Calculated properties

Formula	Symmetry	Case	Method	Remark	Result	lab value
Zr₂Ti₃N₅	No. 166	neutral Zr-on-Ti antisite (site 1 of 2), 40-atom supercell	DFT (r2SCAN)	-	mean radial displacement of the defect's first coordination shell (positive outward) 0.061 Å; largest host-atom relaxation distance 0.065 Å	-
SrCaF₄	No. 123	-	DFT (PBE)	-	mean atomic volume 15 A^3/atom	-
PbSnSeTe	R3m	(11-20) surface, 4.4 Å film	DFT (PBE)	doubtful: it includes the strain energy of another functional's geometry	surface energy 0.2 J/m^2	-
NaBiSSe(11-20) surface	No. 160	film thickness 8.3 Å	revPBE	-	calculated bandgap energy 1.8 eV	-
Pd2GeSi	Pmc21	(010) surface, 18.8 Å film	DFT (PBE)	-	surface energy 1.4 J/m^2	-
Cs₅Rb₆NaO₁₂	No. 25	-	DFT (PBEsol)	doubtful: the cell and its end members may not have kept one structure	energy relative to the composition-weighted average of CsRbO₂ and RbNaO₂ in their Pmmn forms 14.54 meV atom⁻¹	-
In₄TeSeS₂	No. 156	P on the Se site, -1.5% biaxial strain in the (0001) plane (indexed on the ordered cell), 1 in 4	r2SCAN0	doubtful	total magnetization of the cell 0.500 μ_B; maximum spin magnetic moment on a single atom 0.088 μ_B	-
MgCdO2	P4/mmm	(110) surface, 11.5 Å film	DFT (PBE)	-	electron affinity (EA) 3.8 eV	-
BiSb3Se2Te4	Cm	sheet, 1 layer	PBE+D3	-	electron affinity (EA) 4.3 eV	-
Ga3PAsSb	P3m1	-	DFT (PBE)	doubtful: it includes the strain energy of another functional's geometry	enthalpy of formation -0.2 eV/atom	-
Al	Fm-3m	-	DFT (PBEsol)	-	lattice constant a 4.012 Å; crystallographic density Dx 2.775 g/cm³; mean NN distance 2.837 Å; closest atom–atom distance 2.837 Å	a = 4.05 Å (pure aluminum), density = 2.7 g/cm³ (cubic, 293 K)
YbC6	P63/mmc	neutral Yb vacancy, 56-atom cell	DFT (PBEsol)	doubtful	density of states within about 0.4 eV of the Fermi energy 0.322 states/eV per atom	-